Calculated properties

The etch step *AsH2 + *AsH → *As + AsH3(g) (AsH3 forming from AsH2 and a neighbouring AsH; once the site has reacted with 3 HCl) on bare (110) surface of In₀.₅Ga₀.₅As (periodic slab with a lateral area of 1.46 nm²) was studied in r2SCAN+rVV10 (remark: its k-points omit Γ, so the gap may be too wide; other bonds change too; the alloy is an ordered stand-in; the product's form varies between like surfaces), where its highest occupied level of the slab (after the step, with any gaseous product gone, relative to vacuum) equals -5.99 eV and its lowest unoccupied level of the slab (after the step, with any gaseous product gone, relative to vacuum) equals -4.31 eV.

gaseous Co(CH3NC(CH2)NCH3)(Me-amd) (Me-amd: N,N'-dimethylacetamidinate) was studied in r2SCAN-D4//ωB97X-D3(BJ) (remark: the singlet is spin-contaminated, so the true gap may be twice this; a ground state's spin is unsure), where its energy of the singlet relative to the quintet equals -24.2 kJ/mol.

Within DFT (r2SCAN), a N–Sb defect pair (N_{O}–Sb_{Sn}) in rutile SnO₂ (charge 0, Cs symmetry, local vibrational mode: the only one) (remark: its lab check passed, but had no case like this) is found to have an isotope shift of the harmonic wavenumber (¹⁵N in place of ¹⁴N at the defect's N) of -24.7 cm-1 and an isotope shift of the harmonic wavenumber (¹⁸O in place of ¹⁶O at a nearby O) of -3.1 cm-1.

Within PBEsol + harmonic transition-state theory on rescaled r2SCAN geometries and vibrations, I interstitial migration in IrSi (Pnma) (in its stable configuration I displaces Si and occupies its site, along [001], where diffusion is fastest, HI and H₂ partial pressures of 1 bar each, dilute limit assumed, compound formation neglected) (remark: not checked against measurements; the lowest interstitial has a host atom off its site, which may take a high barrier to reach; the small cell strains the interstitial, raising its energy; the small cell strains the saddle, raising its energy; one saddle of the network is mostly a move of host atoms, with an assumed prefactor; a lower path may have been missed; reaching this path from the most stable site may cost more) is found to have a log10 of the permeability in atoms/(m s) (100 °C) of -96.3, a log10 of the permeability in atoms/(m s) (400 °C) of -46.0 and a log10 of the permeability in atoms/(m s) (800 °C) of -22.6.

gaseous SeMe(NiPr2) (name: (diisopropylamido)(methyl)selenium) was studied in ωB97M-V without VV10//ωB97X-D3(BJ) (remark: not checked against measurements), where its mean static electronic polarizability equals 18.5 Å³.

The band of the bend of OH bonded to Si (mixed with the Si-O stretch of OH bonded to Si; motion of the slab's own bonds; the lower in wavenumber of 2 such; 2 modes per cell) at the reacting site before the step O-HfCl3* + glycol → O-HfCl2(OCH2CH2OH)* + HCl (earlier: HfCl4 binds at O-H and loses Cl as HCl) on α-cristobalite SiO₂(101) slab bearing 4.9 single silanols (≡Si-OH) per square nanometer of surface (lateral cell size 1.6 nm²) was studied in r2SCAN+rVV10 (remark: less sure, as it couples to atoms that were held), where its share of the named motion in the band equals 63 %.

Within HSE06 (partly with r2SCAN force constants) + T-matrix and Boltzmann transport, Sn on C's site in 3C-SiC (F-43m) (charge +3, 3 unpaired electrons, no free-carrier scattering, 1e20 defects/cm³) (remark: the same calculation in r2SCAN missed its lab check on dopants that give free carriers; the defect's scattering is probably a little low; leaves out scattering by the defect's spin or reorientation; from a small supercell, whose images affect the defect strongly) is found to have a mean phonon-defect scattering rate (2 THz) of 3.3 ns⁻¹, a mean phonon-defect scattering rate (3 THz) of 730 ns⁻¹, a mean phonon-defect scattering rate (4 THz) of 57 ns⁻¹, a mean phonon-defect scattering rate (6 THz) of 49 ns⁻¹, a mean phonon-defect scattering rate (8 THz) of 160 ns⁻¹ and a mean phonon-defect scattering rate (12 THz) of 150 ns⁻¹.

the reaction (CH3)2NNH2* → N(CH3)2* + NH2* on Mo(110) precovered with 4.5 N(CH3)2 per nm² (simulation cell of 1.12 nm² in the surface plane) was studied in RPBE//rev-vdW-DF2 (remark: the layer rearranges into a higher form than its reference, and a lower one may exist; only an estimate, as no saddle converged), where its energy of the transition state less that on the clean surface, both relative to the gas equals 1.83 eV.

Si(OSiH₃)₃-OSiH₃ + NH₄⁺/F⁻ (aqueous Si–O cleavage, SiO₂ cluster model) (3 additional explicit water molecules, 1 M preassociated etchant, associative pathway) was studied in ωB97M-V/SMD//B3LYP-D4 (remark: this method missed its lab check), where its gas-phase electronic part of the Gibbs energy barrier at 25 °C equals -22.2 kJ/mol, its continuum solvation part of the Gibbs energy barrier at 25 °C equals 21.3 kJ/mol, its zero-point part of the Gibbs energy barrier at 25 °C equals 11.1 kJ/mol, its thermal enthalpy part of the Gibbs energy barrier at 25 °C equals -4.2 kJ/mol and its entropic (-TΔS) part of the Gibbs energy barrier at 25 °C equals 72.3 kJ/mol.

Within rev-vdW-DF2//r2SCAN+rVV10, the reaction O(surface) + Cl2(g) → 2 Cl(surface) + 1/2 O2(g) on clean rutile GeO₂(110) surface after O → 2 Cl exchange at 0.9 O sites per nm² (lateral cell area of 1.07 nm²) (remark: not checked against measurements; sensitive to the slab's thickness) is found to have a mean reaction energy (from zero up to this coverage) of -0.38 eV.

Within DFT (r2SCAN), In-site Sn in the core of the 30° In-core Shockley partial in InP (F4̄3m) (Burgers vector 1/6⟨112⟩, line along ⟨110⟩, glide plane (111), core structure: glide set, with its core atoms paired along the line, one defect per 16.7 Å of line) is found to have a distance from Sn to its nearest atom (at the core, charge +1) of 2.53 Å, a Löwdin charge of Sn (at the core, charge +1) of 0.39 e, a distance of its best site from the core's centre (charge +1) of 0.8 Å and an excess Voronoi volume of its best site in the clean core (charge +1) of 4.2 %.

Al(CH₃)F₂* → AlF₂* + CH₃* on aluminum-terminated D0₂₃-phase ZrAl₃(110) was studied in rev-vdW-DF2 (remark: this method missed its lab check; the top lies below the separated reactants or products), where its activation barrier from the adsorbed reactant equals 0.43 eV and its energy of the transition state relative to the gas-phase reactant equals -1.56 eV.